Calculated properties

- Rb₂NaMnO₄ in P2₁/m, Tc on the Mn site, substitution level 1/4: DD-RSH-CAM (remark: doubtful: the run may have ended in a false, metastable or unconverged electronic or spin state) total spin magnetic moment of the cell 4 μ_B